Computed values

| Crystal | Symmetry | System | Method | Remark | Distance from the Ge atom to its nearest neighbour, N (charge -4) [Å] | Displacement of the Ge atom from the lattice site (charge -4) [Å] |
|---|---|---|---|---|---|---|
| alpha-Si3N4 | P31c | Ge on Si's site, on the 6c site with 4 N neighbours at a mean 1.74 Å | DD-RSH-CAM | this charge state isn't settled | 1.93 | 0.49 |